DFT results

Task: estimate the HISS result for a (100) slab of MgBa2F6 (around 8 Å in thickness, indices relative to the ordered structure's axes).
Answer: computed smallest direct gap 8.554 eV